First-principles data

[RPBE] Si dangling bond back-bonded to three N atoms near the interface of Si₃N₄ on the polar faces of GaN, 1.0 Å into the amorphous Si3N4 from interface 2, the N face, (000-1), of GaN against Si3N4, total charge 0, reaction: Si• + H2 → Si-H + H (remark: one path at one site in one model; not checked against measurements): forward barrier = 0.63 eV
[HISS] dangling bond on a silicon atom with two nitrogen and one oxygen nearest neighbors, in the vicinity of the Si₂N₂O/Si(001) interface, 3.4 Å into the amorphous Si2N2O from interface 2, total charge 0, reaction: Si-H + NH3 → Si-NH2 + H2 (remark: one path at one site in one model; the bonds that change differ from those named; not checked against measurements): forward barrier = 2.66 eV, reverse barrier = 1.17 eV, reaction energy (final less initial state) = 1.49 eV
[HISS] Si•(O₂Si) dangling bond near the Si(110)/SiO₂ boundary, 1.4 Å into the amorphous SiO2 from interface 1, total charge 0, reaction: Si-H + H2O → Si-OH + H2 (remark: one path at one site in one model; not checked against measurements): forward barrier = 1.89 eV
[HISS] a regular Zn-O bond near the interface of amorphous HfO2 on amorphous InGaZn4O7, 0.2 Å into the amorphous HfO2 from interface 1, total charge 0, reaction: Zn-O + H2 → Zn-H + H-O (remark: one path at one site in one model; an end point may not be fully relaxed; the reactants have a lower arrangement; not checked against measurements): forward barrier = 0.26 eV, reaction energy (final less initial state) = -0.79 eV
[HISS] Ga dangling bond back-bonded to three N atoms near the interface of Si₃N₄ on the polar faces of Al₀.₂₅Ga₀.₇₅N, 0.6 Å into the Al0.25Ga0.75N from interface 1, the metal face, (0001), of Al0.25Ga0.75N against Si3N4, total charge 0, reaction: Ga-H + HF → Ga-F + H2 (remark: one path at one site in one model; the bonds that change differ from those named; the start was held apart, and is no minimum; a doubtful saddle; no saddle lies above both ends; not checked against measurements): forward barrier = 0.00 eV
[hybrid DFT (HSE06)] an O vacancy near the interface of HfO2/SiO2 on Si(001), 0.3 Å into the Si from interface 1, the upper (001) face of Si against SiO2, total charge 0, reaction: Si-Si + HF → Si-F + H-Si (remark: one path at one site in one model; more than one step, with one saddle converged; not checked against measurements): forward barrier = 1.33 eV, reverse barrier = 1.73 eV
[DFT (r2SCAN)] regular O atom near the interface of amorphous Al2O3 on β-Ga2O3(-201), 3.4 Å into the amorphous Al2O3 from interface 1, total charge +1, reaction: O-H → H on another O, sought towards the channel's middle (remark: one path at one site in one model; the reactants have a lower arrangement; not checked against measurements): forward barrier = 0.23 eV, reaction energy (final less initial state) = 0.18 eV
[r2SCAN+rVV10] Ga dangling bond back-bonded to three N atoms near the interface of SiO₂ on the polar faces of GaN, 0.7 Å into the GaN from interface 1, the Ga face, (0001), of GaN against SiO2, total charge 0, reaction: Ga-H + H′2 → Ga-H′ + HH′ (remark: one path at one site in one model; an end point may not be fully relaxed; more than one step, with one saddle converged; not checked against measurements): forward barrier = 0.68 eV
[hybrid DFT (HSE06)] Ge dangling bond backed by two Si and one Ge near the interface of SiO₂ on relaxed Si₀.₅Ge₀.₅(001), 0.9 Å into the Si0.5Ge0.5 from interface 1, total charge +1, reaction: Ge-H + H in a bond of the channel → bare Ge + H2 (remark: one path at one site in one model; this method missed its lab check): forward barrier = 1.09 eV, reverse barrier = 0.39 eV, reaction energy (final less initial state) = 0.70 eV
[r2SCAN+rVV10] Ga dangling bond back-bonded to three N atoms near the interface of SiO₂ on the polar faces of Al₀.₂₅Ga₀.₇₅N, 0.6 Å into the Al0.25Ga0.75N from interface 1, the metal face, (0001), of Al0.25Ga0.75N against SiO2, total charge 0, reaction: among the atoms of Ga• + HF, a step that breaks O-H and forms O-H (remark: one path at one site in one model; a more direct path may be much lower; more than one step, with one saddle converged; the reactants have a lower arrangement; not checked against measurements): forward barrier = 1.00 eV
[LC-ωPBE] an N dangling bond (backed by two Si) near the interface of Si3N4 on Si(001), 1.6 Å into the amorphous Si3N4 from interface 1, total charge 0, reaction: N• + H2 → N-H + H (remark: one path at one site in one model; the dangling bond's spin starts on another atom; the bonds that change differ from those named; not checked against measurements): forward barrier = 1.44 eV, reverse barrier = 1.19 eV, reaction energy (final less initial state) = 0.25 eV
[DFT (r2SCAN)] Si dangling bond backed by two C and one N near the nitrided SiO₂/4H-SiC(112̄0) interface, 0.6 Å into the 4H-SiC from interface 2, total charge 0, reaction: Si• + H2 → Si-H + H (remark: one path at one site in one model; a doubtful saddle; no saddle lies above both ends; the same calculation in HSE06 missed its lab check): forward barrier = 0.47 eV